Calculated properties

Crystal  Space group  Method  Distance to the next valence band [eV]
La₂YSbO₇  Imma, No. 74  r²SCAN  0.22
Na₂Ba₆Si₄O₁₅  P2₁/c, No. 14  r²SCAN  0.00
Hf₂ON₂  P1, No. 1  r²SCAN  0.10
Cs₃As₂Br₉  P3̄m1, No. 164  r2SCAN+rVV10  0.53
BCT-ZnO  -  r²SCAN  0.12
Ba₅P₈ (barium phosphide)  C2/m, No. 12  r2SCAN+rVV10  0.23
Ba₄AgAuO₆ (barium silver gold oxide)  Cmcm, No. 63  r²SCAN  0.20
ordered LaSe₁.₇₅S₀.₂₅  P1, No. 1  r2SCAN+rVV10  0.01
Mg2HgZnSe4  I-42m  r2SCAN+rVV10  0.00
C₁₂H₂₄N₆O₆S₄  P1̄, No. 2  r2SCAN+rVV10  0.31
Si  C2/m, No. 12  r²SCAN  0.71
Rb3Nd2SmO6  C2/m  r²SCAN  0.00